First-principles data

We ran PBEsol on orthorhombic Ta₆V₂CrCo₃ in Immm, #71 and found that its energy relative to the composition-weighted average of Ta₂CrCo and Ta₂VCo in their Fm3̄m forms is 0.218 meV atom⁻¹, its polycrystalline Poisson's ratio ν (Hill average) is 0.328, its aggregate compressional wave velocity VP is 5.011 km s⁻¹, its transverse wave speed cT in a polycrystalline solid is 2.536 km s⁻¹ and its Debye temperature from elastic constants is 348.8 K.
When orthorhombic Ta₆VCr₂Co₃ in Immm, #71 is calculated with PBEsol, the energy relative to the composition-weighted average of Ta₂CrCo and Ta₂VCo in their Fm3̄m forms is -0.238 meV atom⁻¹, the polycrystalline Poisson's ratio ν (Hill average) is 0.328, the aggregate compressional wave velocity VP is 5.060 km s⁻¹, the transverse wave speed cT in a polycrystalline solid is 2.561 km s⁻¹ and the Debye temperature from elastic constants is 352.9 K.